Computed values

N at the (11-24)[1-100] symmetric tilt grain boundary in hcp Ru, 1.55 solute atoms per nm² by RPBE (remark: the same calculation in r2SCAN missed its lab check) -> segregation energy at the most stable site, relative to the most stable site in bulk Ru (negative = bound) -1.67 eV